DFT results

Within PBEsol (partly with r2SCAN force constants) + T-matrix and Boltzmann transport, a fluorine-for-phosphorus substitution in cubic indium monophosphide (space group F$\bar{4}$3m) (neutral charge state, relaxed off-site F, interstitial-vacancy-like configuration) (remark: the same calculation in r2SCAN missed its lab check; rough, as it's largely extrapolated to long waves; rough, as an atom is too loosely held to be harmonic) is found to have a lattice thermal conductivity at room temperature for a defect concentration of 1 × 10²¹ cm⁻³ of 4.53 W/m-K.